{"compound": "ScZr2Bi", "space_group": "Cmcm", "method": "DFT (r2SCAN)", "spectral reflectance R(λ) at 450 nm [%]": 46, "spectral reflectance R(λ) at 550 nm [%]": 48, "spectral reflectance R(λ) at 633 nm [%]": 46, "spectral reflectance R(λ) at 650 nm [%]": 48}
{"compound": "YAgGe", "space_group": "P-62m", "method": "DFT (r2SCAN)", "spectral reflectance R(λ) at 450 nm [%]": 49, "spectral reflectance R(λ) at 550 nm [%]": 47, "spectral reflectance R(λ) at 633 nm [%]": 47, "spectral reflectance R(λ) at 650 nm [%]": 48}
{"compound": "Mg5Au6Ge", "space_group": "Cmmm", "method": "DFT (r2SCAN)", "spectral reflectance R(λ) at 450 nm [%]": 79, "spectral reflectance R(λ) at 550 nm [%]": 78, "spectral reflectance R(λ) at 633 nm [%]": 79, "spectral reflectance R(λ) at 650 nm [%]": 79}
{"compound": "BaPtBiAs", "space_group": "Cmcm", "method": "r²SCAN+rVV10", "spectral reflectance R(λ) at 450 nm [%]": 38, "spectral reflectance R(λ) at 550 nm [%]": 42, "spectral reflectance R(λ) at 633 nm [%]": 47, "spectral reflectance R(λ) at 650 nm [%]": 48}